formula & case & functional & remark & result \\
\hline
first intermediate in the aqueous cleavage of the Ge-Ge bond of Ge(OGeH3)3-GeH3 (a cluster model of germanium under its native oxide) by HF & 3 further explicit waters, etchant at 1 mol/L, associative path; at this point: adduct & ωB97M-V/SMD//B3LYP-D4 & - & Ge-Ge Wiberg bond order (bond to the leaving group) 0.89; intrinsic atomic orbital charge on the central Ge 1.34 e; intrinsic atomic orbital charge on the leaving Ge 0.24 e; Ge-F Wiberg bond order (new bond) 0.36 \\
the transition state in the aqueous oxidation of the Ge-Ge bond of GeH(GeH3)2-GeH3 (a cluster model of germanium) by H2O2 with HCl & 3 further explicit waters, etchant at 1 mol/L, its parts already together, one-step oxidation; at this point: 2 Ge-O bonds form, Ge-Ge breaks, O-O breaks and H transfer & ωB97M-V/SMD//B3LYP-D4 & probably too high, as this functional overestimates saddles with a long O-O bond & Ge-Ge Wiberg bond order (bond to the leaving group) 0.76; intrinsic atomic orbital charge on the central Ge 0.09 e; intrinsic atomic orbital charge on the leaving Ge 0.37 e; Ge-O Wiberg bond order (forming bond) 0.20 \\
first transition state in the aqueous cleavage of the Ge-Ge bond of GeH(OH)2-GeH3 (a cluster model of germanium) by acid hydrolysis with H3O⁺ & 3 further explicit waters, etchant at 1 mol/L, direct path with no adduct; at this point: Ge-O forms, Ge-Ge breaks and H transfer & ωB97M-V/SMD//B3LYP-D4 & - & Ge-Ge Wiberg bond order (bond to the leaving group) 0.14; intrinsic atomic orbital charge on the central Ge 1.46 e; intrinsic atomic orbital charge on the leaving Ge -0.38 e; Ge-O Wiberg bond order (forming bond) 0.69 \\
first transition state in the aqueous cleavage of the Ge-Ge bond of Ge(OH)-Ge at a corner of a ten-atom cage cut from germanium and capped with H, as on a (111) face (a cluster model of germanium) by water & 3 further explicit waters, in pure water, associative path; at this point: Ge-O forms and 2 H transfers & ωB97M-V/SMD//B3LYP-D4 & - & Ge-Ge Wiberg bond order (bond to the leaving group) 0.77; intrinsic atomic orbital charge on the central Ge 0.62 e; intrinsic atomic orbital charge on the leaving Ge -0.03 e; Ge-O Wiberg bond order (forming bond) 0.33 \\